Calculated properties

- HgP (space group R-3m): HSE06 calculated smallest direct gap 0.87 eV, calculated E_gap with SO coupling 0.06 eV, calculated lowest direct bandgap including spin-orbit interaction 0.78 eV
- Cs3AuGe4 (space group Pmmn): HSE06 calculated smallest direct gap 1.45 eV, calculated E_gap with SO coupling 1.24 eV, calculated lowest direct bandgap including spin-orbit interaction 1.35 eV
- Fr2Cd2Te2S (space group C2/m): HSE06 calculated smallest direct gap 2.31 eV, calculated E_gap with SO coupling 2.10 eV, calculated lowest direct bandgap including spin-orbit interaction 2.10 eV
- CeUBr2Cl4 (space group Pm): HSE06 calculated smallest direct gap 2.66 eV